MgMoRh2 (P4/mmm)
functional: r2SCAN
Mg-site V_zz: -0.01 ×10²¹ V/m²
Mo-site V_zz: 0.99 ×10²¹ V/m²
molybdenum electric field gradient (EFG) asymmetry parameter: 0.00
magnitude of C_Q(Mo): 0.526 MHz
highest zero-field quadrupole resonance frequency of the Mo nuclei: 0.158 MHz
Rh-site V_zz: 5.35 ×10²¹ V/m²

Br4CaLa (No. 15)
functional: r2SCAN+rVV10
Ca-site V_zz: -1.06 ×10²¹ V/m²
calcium electric field gradient (EFG) asymmetry parameter: 0.14
magnitude of C_Q(Ca): 1.05 MHz
highest zero-field quadrupole resonance frequency of the Ca nuclei: 0.224 MHz
La-site V_zz: -7.92 ×10²¹ V/m²
lanthanum electric field gradient (EFG) asymmetry parameter: 0.67

GeTe3Y4 (No. 139)
functional: r2SCAN+rVV10
Ge-site V_zz: -5.55 ×10²¹ V/m²
germanium electric field gradient (EFG) asymmetry parameter: 0.00
magnitude of C_Q(Ge): 26.3 MHz
highest zero-field quadrupole resonance frequency of the Ge nuclei: 4.39 MHz

AgMgP (No. 194)
functional: r2SCAN
P-site V_zz: -3.19 ×10²¹ V/m²
phosphorus electric field gradient (EFG) asymmetry parameter: 0.00